Computed values

* the reaction Ru(MeCp)2(g) + 5 H2(g) → Ru(s) + 6 C2H4(g): r²SCAN+rVV10//rev-vdW-DF2 (remark: this method missed its lab check, putting depositions too far uphill) reaction energy without zero-point or thermal corrections 1.26 eV, thermodynamic driving force as ΔG of reaction at 200 °C, each gas at 1 bar 0.86 eV, thermodynamic driving force as ΔG of reaction at 300 °C, each gas at 1 bar 0.66 eV, thermodynamic driving force as ΔG of reaction at 400 °C, each gas at 1 bar 0.47 eV